When an O atom (neighbours Zn at 1.92 Å (which has 4 O), Zn at 1.96 Å (4 O), In at 2.05 Å (5 O), In at 2.40 Å (6 O)) in amorphous InZnO_x (In/Zn = 1/2) (sample 7, generated by quenching, no defect introduced, smeared by 1 eV, energy axis anchored to the peak position measured for ZnO) is calculated with r2SCAN with a full core hole (remark: such values missed their lab check; a learned potential made the glass), the onset of the O K-edge absorption (where the cross-section reaches 0.25 Mb) is 531.62 eV, the centroid of the O K-edge absorption (over 528 to 548 eV) is 538.96 eV, the peak energy of the O K-edge absorption (1st of 3 peaks) is 534.3 eV, the peak energy of the O K-edge absorption (2nd of 3 peaks) is 537.3 eV and the peak energy of the O K-edge absorption (3rd of 3 peaks) is 546.2 eV. When a 5-atom Ru cluster on α-cristobalite SiO2(101) with 4.9 NH2 per nm² (lowest form found, unreacted with the surface) is calculated with DFT (PBEsol) (remark: the same calculation in r2SCAN+rVV10 missed its lab check; may include a change of the surface itself; an atom lies within the surface; includes a change of depth between the clusters; rests on an intact structure that is metastable against reacting with the surface; the surface is metastable, as it has a lower form), the energy to detach one atom as an isolated adatom is 3.65 eV. We ran r2SCAN+rVV10 on perovskite CaTiO<sub>3</sub>:Nd,Al (6 Nd_Ca + 6 Al_Ti per 8 f.u.) (one stress-free SQS supercell, Pm symmetry, a<sub>pc</sub> ≤ b<sub>pc</sub> ≤ c<sub>pc</sub>) (remark: this method missed its lab check) and found that its soft-mode frequency along a is 179 cm-1, its soft-mode frequency along b is 166 cm-1, its soft-mode frequency along c is 166 cm-1, its soft-mode share of the ionic permittivity along a is 0.22, its soft-mode share of the ionic permittivity along b is 0.18 and its soft-mode share of the ionic permittivity along c is 0.23. When a C atom (in CO; bonded to O, and to 3 Pt of the surface) of the adsorbed product of the step CCTBA → CO* + C11H10Co2O5* (CCTBA dissociates at its Co-C bond) on bare Pt(111) (coverage 0.94 per nm²) is calculated with PBEsol ΔSCF on r2SCAN+rVV10 geometries (remark: not checked against measurements; the program warned about the relaxation's electronic state; the product may have lower forms), the core-level C 1s binding-energy shift (relative to C bonded to O and Co in gaseous CCTBA, a mean over 6 such atoms, after adding the adsorbate-free surface's work function) is -1.54 eV. We ran DFT (r2SCAN) on a substitutional palladium impurity at the gallium site in cubic gallium phosphide (spin state with total moment 2 μB for defect charge -1 and 1 μB for defect charge -2) (remark: the spin is unsure; such values missed their lab check) and found that its relaxation energy (charge -1, from the geometry of charge -2) is 0.16 eV, its Huang Rhys factor (charge -1, from the geometry of charge -2) is 9.4, its effective phonon energy (charge -1, along the -1/-2 configuration coordinate) is 16 meV, its relaxation energy (charge -2, from the geometry of charge -1) is 0.15 eV, its Huang Rhys factor (charge -2, from the geometry of charge -1) is 9.0 and its effective phonon energy (charge -2, along the -1/-2 configuration coordinate) is 15 meV. We ran PBEsol on r2SCAN geometries on substitutional Hf on the Cu site in amorphous Cu<sub>50</sub>Ta<sub>50</sub> (unweighted average over sites) (remark: not checked against measurements; a learned potential made the glass; only 2 sites gave a value) and found that its substitution energy (against bulk Hf and bulk Cu) is 0.54 eV. We ran DFT (r2SCAN) on a substitutional germanium impurity at the lanthanum site next to the oxygen self-interstitial in hexagonal lanthanum oxide (charge state -1, at the O site coordinated by 4 La at 2.37–2.45 Å) and found that its Bader charge of La (mean over 2 atoms 4.7 Å from the defect's centre) is 2.12 e, its Bader charge of La (one atom 5.0 Å from the defect's centre) is 2.08 e, its Bader charge of O (one atom 5.1 Å from the defect's centre) is -1.33 e and its Bader charge of La (mean over 3 atoms 6.2 Å from the defect's centre) is 2.08 e. We ran DFT (r2SCAN) on an O atom (bonded to 2 Ga and 1 Zn; 3.24 Å from the defect) at an O vacancy (charge +2; the missing O was bonded to 2 Ga and 2 Zn; nearest metals Ga at 1.9 Å, Zn at 2.2 Å, Zn at 2.3 Å, Ga at 3.3 Å and Zn at 3.6 Å) in amorphous GaZnO_x (Ga/Zn = 1/1) (remark: such values missed their lab check; a learned potential made the glass; includes a lasting rearrangement of the glass) and found that its quadrupole coupling C_Q of ¹⁷O is 5.42 MHz and its field-gradient asymmetry η is 0.59. When a tungsten vacancy defect next to a hydrogen interstitial in 2H-tungsten disulfide (2H structure with measured lattice constants, Cs-symmetric defect in charge state -1) is calculated with hybrid DFT (HSE06) (remark: the ground state's spin is unsure), the bond length H-S (at the defect) is 1.350 Å. When La at the Cu(111)/Ru(0001) coincidence interface (one impurity atom per 0.72 nm², near-coincidence match of 13:12 surface cells, in-plane rotation 16.1°, misfit accommodated by straining the ruthenium -2.7% and -2.7%) is calculated with DFT (r2SCAN) (remark: not checked against measurements; an idealized interface, with no sites tried inside the Ru; the conductor would break within itself first), the free-surface segregation energy from a substitutional site in bulk Cu (negative if bound) (solute on the Ru fracture surface) is -4.34 eV. We ran r2SCAN+rVV10 on the band of the rock of NH2 bonded to Si (4 modes per cell) at the reacting site before the step N-H* + HfCl4 → N-HfCl3* + HCl on Si(100)-2×1 saturated with one NH<sub>2</sub> and one H per dimer (NH<sub>2</sub> groups aligned on one side of the row) (A<sub>cell</sub> = 1.2 nm²) (remark: not checked against measurements) and found that its infrared intensity (per cell, field normal to the surface) is 0.0 km/mol. We ran DFT (r2SCAN) on an In atom (bonded to 5 O at 2.05 to 2.23 Å) in amorphous In<sub>2</sub>O<sub>3</sub> (defect-free, melt-quenched sample 7) (remark: such values missed their lab check, which had only other elements; a learned potential made the glass) and found that its quadrupole coupling C_Q of ¹¹⁵In is 303 MHz and its field-gradient asymmetry η is 0.79. When a substitutional carbon impurity at the oxygen site next to a substitutional scandium impurity at the zirconium site in monoclinic zirconia (P2<sub>1</sub>/c) (charge +1, spin 1, on the O site with 3 Zr at a mean 2.09 Å, about C1 symmetry, nucleus: Zr with 6 O at 2.10 to 2.23 Å and 1 C at 2.37 Å, 2.37 Å from the atom with the most spin) is calculated with DD-PBE0 on HSE06 geometries, the quadrupole coupling eQVzz/h of ⁹¹Zr is -38.8 MHz and the net spin on the atom (in its Voronoi cell) is 0.088 electrons. When an Al atom (bonded to 2 C and Cl, and to O of the surface) of intact adsorbed AlMe2Cl on clean (101) face of TiO<sub>2</sub> in the anatase structure (coverage = 0.86/nm2) is calculated with r2SCAN on r2SCAN+rVV10 geometries, the Bader charge of Al (ground state) is 2.33 e, the Bader charge of Al (with the core hole, counting its charge) is 2.47 e and the adsorbate's gain of Bader electrons with the core hole (which overstates the charge transfer) is 0.22. When the gas-phase ligand exchange SiH(CH3)3 + SiH3N(CH3)2 → SiH(CH3)2(N(CH3)2) + SiH3CH3 is calculated with ωB97X-D3(BJ), the activation entropy at 298 K and 1 bar (from separated reactants, singlet path) is -206.5 J/(mol K) and the zero-point contribution to the activation enthalpy (from separated reactants, singlet path) is 12.7 kJ/mol. When the etch step (*N)2(*NH)SiF + HF(g) + H2O(g) → (*N)(*NH)SiF2 + *NH + H2O(g) (HF breaking the Si-N back bond (to *N), with H2O as the proton's relay) on F/NH-terminated β-Si<sub>3</sub>N<sub>4</sub>(0001) (6.0 F/nm², 6.0 NH/nm²) (1.50 nm² slab model) is calculated with r2SCAN+rVV10, the zero-point correction to the activation barrier (from the adsorbed state) is -0.04 eV, the zero-point correction to the transition-state energy (relative to the separated reactants) is 0.12 eV, the zero-point correction to the co-adsorption energy of both molecules before reaction is 0.16 eV and the zero-point correction to the reaction energy (from the separated reactants to the separated products) is 0.12 eV.